Computed values

[r2SCAN] tetragonal Y2NiPt3Si4 (yttrium nickel platinum silicide) (P-4m2), neutral silicon vacancy, Wyckoff position 1d at (0, 0, 0.5), in the Si-rich limit: unrelaxed formation energy = 1.35 eV, change of net moment = 0.0 μB